At the r2SCAN+rVV10 level, PdBa2Te4 in Immm shows an enthalpy of formation of -1.21 eV atom⁻¹.
According to r2SCAN+rVV10, CuGe2P3 in Cc has an enthalpy of formation of -0.14 eV atom⁻¹.